First-principles data

[transition-state theory on optB88-vdW//r2SCAN+rVV10] bare amorphous HfO2 substrate, tricarbonyl(trimethylenemethane)ruthenium adsorbed on a full inhibitor layer of aniline (bound by aniline → C6H6N* + H*; 1.7 per nm²), less one molecule per cell,, 1.19 nm² supercell (remark: not checked against measurements; one patch of a glass that a learned potential made; the reference layer relaxed to a lower form; with estimated vibrations): Arrhenius activation energy for molecular desorption (250 °C) = 1.06 eV, log10 k_des (k_des in s⁻¹) for desorption of the intact molecule at 150 °C = 5.2, log10 k_des (k_des in s⁻¹) for desorption of the intact molecule at 250 °C = 7.7, log10 k_des (k_des in s⁻¹) for desorption of the intact molecule at 350 °C = 9.3